DFT results

compound, system, theory, remark, result
the gas-phase ligand exchange NbH3Cl2 + SiH4 → NbH4Cl + SiH3Cl, -, PBE0-D3(BJ)//ωB97X-D3(BJ), not checked against measurements, ΔHr(T = 298 K) 125.6 kJ/mol
non-crystalline In2O3, "In atom (neighbours O at 2.11, 2.21, 2.22, 2.23, 2.45 and 2.51 Å; H at 1.92 Å; nearest metal In at 3.33 Å; 1.92 Å from the defect) at an O vacancy with one H 3.8 Å away (charge -1; as H on metal; the missing O was bonded to 3 In; the metals nearest to the vacant site are In at 1.8 Å, In at 1.9 Å, In at 2.2 Å, In at 3.5 Å and In at 3.5 Å)", LAK ΔSCF on r2SCAN geometries, "not checked against measurements; a learned potential made the glass; it may ionize in a larger cell; metals trap two of the electrons, and in HSE06 such forms are almost never as stable as charge +1; without the cell's charged background, about 0.2 eV higher per unit of positive charge", In 3d core-level shift (CLS) from the mean In binding energy in the pristine film -0.02 eV